{"compound": "(100) intermetallic LaNi9In2 surface", "space_group": "P4/mbm", "system": "4.1 Å film", "method": "PBEsol", "total magnetic moment per atom [Bohr magnetons per atom]": 0.25}